Computed values

| crystal | space group | functional | Li–neighbour distance averaged over the 4 closest atoms [Å] |
|---|---|---|---|
| Li7NaB4O10 | #1 | PBE | 2.041 |
| Li4B2O5 | #15 | PBE | 2.038 |
| ReLi5O6 | #12 | PBEsol | 2.061 |